Simulation summary

Task: estimate the MACE-MPA-0 (machine-learned potential) result for monoclinic Ni3Co2Fe3B4 (Cm).
Answer: B0 237 GPa